DFT results

Pb₃Sn₂Se₄S [Cm] was studied in LAK (remark: doubtful: it includes the strain energy of another functional's geometry), where its formation energy equals -0.53 eV/atom.
A S-on-F substitution in Ca₃PbF₈ [Pm3̄m] (substitution level 1/16) was studied in PBEsol+D3(BJ) (remark: doubtful: it includes the strain energy of another functional's geometry), where its substitution energy equals 6.25 eV.